Q: What does HSE06 on r²SCAN geometries give for an In atom (with a share of the trapped electrons; neighbours O at 2.06 and 2.14 Å; nearest metal Zn at 2.56 Å; 2.48 Å from the defect) at an O vacancy holding one H (charge -1; as H on metal; the missing O was bonded to 2 In and 1 Ga; nearest metals Ga at 2.0 Å, In at 2.6 Å, In at 2.9 Å, Ga at 2.9 Å and Zn at 3.3 Å) in low-density a-InGaZnO4 (ρ = 5.53 g/cm³) (remark: such values missed their lab check, which had only other elements; a learned potential made the glass; metals trap two of the electrons, and in HSE06 such forms are almost never as stable as charge +1)?
A: The indium-115 quadrupolar coupling C_Q is -591 MHz and the quadrupolar asymmetry is 0.85.